Calculated properties

When interstitial C near the interface of SiO2 on the polar faces of 4H-SiC (model 3) (1.5 Å into the 4H-SiC from interface 1, the Si face, (0001), of 4H-SiC against SiO2, bonded to 2 C + 1 Si at charge +2, bonded to 1 C + 3 Si at charge -2) is calculated with TASK (remark: one site in one model; its depth differs with its charge; the same calculation in HSE06 missed its lab check), the 0/-1 trap level above the valence band edge of 4H-SiC is 2.16 eV and the -1/-2 trap level above the valence band edge of 4H-SiC is 2.75 eV.